According to DFT (PBEsol), WHfO₅ in Pm (-3% biaxial (010) strain at constant perpendicular cell length) has a strain energy E_s of 35.09 meV atom⁻¹, an average of the two in-plane principal stresses (tension taken as positive) of -13.24 GPa and a near-Fermi-level density of states (DOS, window half-width ≈ 0.2 eV) of 0.075 states/eV per atom. At the DFT (PBE) level, an ultrathin sheet of ZrHfTe₂Se₂ (isotropic in-plane strain of +1.6%) (remark: doubtful) shows a strain energy E_s of 4.360 meV atom⁻¹. At the r²SCAN+D3(BJ) level, Nb₄S₅Se₃ in P3m1 (+3% biaxial (0001) strain at constant perpendicular cell length) shows a strain energy E_s of 24.88 meV atom⁻¹ and an average of the two in-plane principal stresses (tension taken as positive) of 6.231 GPa. At the DFT (PBE) level, SnSi₄Ge₅ in Cm (uniaxially strained by +4.5% along [001], zero transverse strain) (remark: doubtful) shows a strain energy E_s of 20.05 meV atom⁻¹.